Computed values

Task: estimate the DFT (r2SCAN) result for the O atom (of those within 4 Å) whose 1s level changes most at interstitial H (charge -1) in amorphous multicomponent oxide with In, Ga and Zn cations in a mole ratio of 1:3:6 (remark: such values missed their lab check; a learned potential made the glass; some sites include a lasting rearrangement of the glass; most sites probably have a lower form).
Answer: size of the quadrupole coupling C_Q of ¹⁷O (mean over 16 sites) 3.86 MHz, size of the quadrupole coupling C_Q of ¹⁷O (lowest of 16 sites) 2.24 MHz, size of the quadrupole coupling C_Q of ¹⁷O (highest of 16 sites) 5.48 MHz, scatter (1σ) of the size of the quadrupole coupling C_Q of ¹⁷O (over 16 sites) 1.04 MHz, size of the quadrupole coupling C_Q of ¹⁷O (mean over the 3 sites where it's bonded to 2 Ga and 1 Zn) 4.77 MHz and size of the quadrupole coupling C_Q of ¹⁷O (mean over the 5 sites where it's bonded to 1 Ga and 2 Zn) 3.94 MHz

Q: What does transition-state theory on optB88-vdW//r2SCAN+rVV10 give for bis(ethylbenzene)molybdenum adsorbed on a full inhibitor layer of acetic acid (bound by AcOH + OH* → C2H3O2* + H2O; 5.4 per nm²), less one molecule per cell, on non-crystalline Al2O3 with 7.2 surface OH groups per square nanometer (1.11 nm² cell, gas at 10 Pa) (remark: not checked against measurements; one patch of a glass that a learned potential made; the reference layer relaxed to a lower form; the slab has a lower form; with estimated vibrations)?
A: The log10 of the equilibrium fractional coverage by the intact molecule, ignoring reactions (250 °C) is -6.3.

Q: What does r2SCAN ΔSCF on r2SCAN+rVV10 geometries give for a Ti atom (bonded to 4 Cl, and to O of the surface) of intact adsorbed TiCl4 on O-terminated TiN(111) (1 ML of O on the sites of the next N layer, with H on one third of the O atoms) (coverage 1.08 per nm²) (remark: not checked against measurements; an idealized termination; less sure for a transition metal in a compound)?
A: The core-level Ti 2p3/2 binding-energy shift (relative to Ti bonded to 4 Cl in gaseous TiCl4, after adding the adsorbate-free surface's work function) is -5.30 eV, the initial-state part of the Ti 2p3/2 shift (relative to Ti bonded to 4 Cl in gaseous TiCl4, after adding the adsorbate-free surface's work function) is -1.56 eV and the final-state (screening) part of the Ti 2p3/2 shift (relative to Ti bonded to 4 Cl in gaseous TiCl4, after adding the adsorbate-free surface's work function) is -3.74 eV.

Q: What does hybrid DFT (HSE06) give for tetragonal Hf0.5Zr0.5O2 (P42/nmc) whose cation sites are 3.12% Al and 3.12% Sc and whose O sites are 1.56% vacant for charge compensation (stress-free, one quasi-random Hf15Zr15AlScO63 cell) (remark: not checked against measurements; the tetragonal cell is distorted, and is tetragonal only on average)?
A: The computed band gap (counting any defect levels) is 5.7 eV.

Task: estimate the DFT (r2SCAN) result for an O vacancy holding one H (charge 0; as H on metal; the missing O was bonded to 2 Ga and 2 Zn; nearest metals Ga at 1.8 Å, Ga at 1.8 Å, Zn at 2.3 Å, Zn at 2.3 Å and Zn at 3.5 Å) in amorphous Ga-Zn mixed oxide with a molar Ga-to-Zn ratio of 1:1 (remark: not checked against measurements; a learned potential made the glass; this form is never the stable one in HSE06).
Answer: standard deviation of the whole ESR pattern from In, Ga and H hyperfine splittings 118.2 mT, standard deviation of the whole ESR pattern from In, Ga and H hyperfine splittings (without the nucleus that adds most) 2.7 mT and participation ratio of the spin (as a share of a cell of about 160 atoms) 0.029

Task: estimate the transition-state theory on rev-vdW-DF2//r2SCAN+rVV10 result for the reaction Hf(NMe2)4 → Hf(NMe2)3* + NMe2* (Hf(NMe2)4 = tetrakis(dimethylamido)hafnium) at a full inhibitor layer of methanethiol (bound by MeSH → CH3S* + ½ H2; 8.1 per nm²), less one molecule per cell, on bare W(110) (1.48 nm² cell, gas at 10 Pa) (remark: not checked against measurements; a higher saddle may lie on the way; an unconfirmed saddle; the inhibitors move aside, over an unknown barrier; the product can fall back, so it assumes a further step that takes 1 s; the reference layer relaxed to a lower form; with estimated vibrations).
Answer: log10 of the net rate per site in s⁻¹, ignoring competing reactions (150 °C) -46.6, log10 of the net rate per site in s⁻¹, ignoring competing reactions (250 °C) -41.5 and log10 of the net rate per site in s⁻¹, ignoring competing reactions (350 °C) -38.0

Q: What does r2SCAN+rVV10 give for the etch step HCl(g) → Cl (on 1 Ti) + H (on 1 O) (HCl splitting its H-Cl bond, starting over Ti and O) on pristine anatase TiO2(101) (1.16 nm² cell) (remark: not checked against measurements)?
A: The adsorption energy before reaction (negative if bound) is -0.59 eV and the reaction energy (from the separated reactants to the product) is -1.08 eV.

Task: estimate the ωB97M-V//ωB97X-D3(BJ) result for the gas-phase dissociative ionization e⁻ + ZnI → Zn⁺ + I + 2 e⁻ (remark: not checked against measurements).
Answer: thermochemical threshold energy at 0 K 10.41 eV

Task: estimate the LAK on r2SCAN geometries result for an O atom (bonded to 1 In, 1 Ga and 1 Zn; 3.41 Å from the defect) at interstitial H (charge -1; as a hydroxyl; nearest metals Zn at 2.4 Å, Ga at 2.4 Å, Zn at 2.7 Å, In at 3.1 Å and In at 3.3 Å) in a-InGaZnO4 (remark: such values missed their lab check; a learned potential made the glass; metals trap two of the electrons, and in HSE06 such forms are almost never as stable as charge +1; includes a lasting rearrangement of the glass).
Answer: quadrupole coupling C_Q of ¹⁷O 3.63 MHz

Q: What does TASK on r2SCAN geometries give for Se-doped ZnO (P63mc, 1.39% of O sites substituted, 5.9×10²⁰ cm⁻³) (periodic array of neutral dopants, at the undoped r2SCAN lattice, no spin-orbit coupling) (remark: not checked against measurements)?
A: The band velocity relative to the undoped band's (corrected for the array's band folding, conduction band, at the level that one electron per dopant would reach) is 1.01, the spectral weight kept by the unfolded band (conduction band, at the level that one electron per dopant would reach) is 98 %, the share of the band on Se (conduction band, at the level that one electron per dopant would reach) is 0.9 % and the share of the band on the replaced atom before doping (conduction band, at the level that one electron per dopant would reach) is 0.7 %.

Q: What does ωB97X-D3(BJ) give for gaseous Ti(SH)4 (name: tetrakis(sulfanyl)titanium)?
A: The Hirshfeld charge on the Ti atom is 0.31 e and the Hirshfeld charge on each sulfanyl ligand is -0.08 e.

Task: estimate the HSE06-D3(BJ)//r2SCAN+rVV10 result for the etch step (*Si)(*SiH)SiF2 + HCl(g) → (*SiH)SiClF2 + *SiH (HCl breaking the Si-Si back bond; once the site has reacted with 1 HF) on Si(110) surface with each topmost Si atom bonded to one H atom (1.25 nm² cell) (remark: not checked against measurements).
Answer: adsorption energy before reaction (negative if bound) -0.24 eV and reaction energy (from the separated reactants to the product) -1.38 eV

Q: What does r2SCAN-D4//ωB97X-D3(BJ) give for the electron-induced heterolysis HfCl(OH)3 → HfCl(OH)2⁺ + OH⁻ in the gas phase (remark: not checked against measurements)?
A: The thermochemical threshold energy at 0 K is 10.87 eV.

Task: estimate the DFT (LDA) result for cation-codoped polar orthorhombic ZrO2 containing Mg (3.12% of cation sites) and W (3.12% of cation sites) (stress-free, one quasi-random Zr30MgWO64 cell).
Answer: mean static permittivity (at fixed strain) 25.1, static permittivity along the long axis a (at fixed strain) 21.7, static permittivity along b (at fixed strain) 27.1 and static permittivity along the polar axis c (at fixed strain) 26.5

Q: What does transition-state theory on ωB97M(2)//PBE0-D3(BJ) give for the gas-phase reaction ZnCl(NEtMe) → ZnHCl + MeN=CHMe (remark: not checked against measurements)?
A: The log10 of the high-pressure rate constant in s⁻¹ (200 °C) is -6.5, the log10 of the high-pressure rate constant in s⁻¹ (300 °C) is -3.0 and the log10 of the high-pressure rate constant in s⁻¹ (400 °C) is -0.5.

Q: What does hybrid DFT (HSE06) give for interstitial Si in β-Si3N4 in P63/m (charge +1, spin 1/2, about S6 symmetry)?
A: The net spin on all the N atoms is 0.28 electrons and the net spin on all the Si atoms is 0.72 electrons.